DFT results

c-In2O3, vanadium replacing In, In position of site symmetry C2, defect charge +2 | HSE06 hybrid DFT | shortest V–O distance around V (×2) 1.77 Å | k_stretch(V–O) for the 2 nearest O atoms 12.7 eV/Å² | vanadium–oxygen separation for the 3rd to 4th closest neighbouring oxygen atoms 1.81 Å | V–O bond-stretching force constant k (3rd–4th closest O atoms) 9.3 eV/Å² | distance from V to each of its 5th through 6th closest O neighbors 2.28 Å | V–O stretching force constant for the 5th to 6th nearest O atoms -2.5 eV/Å²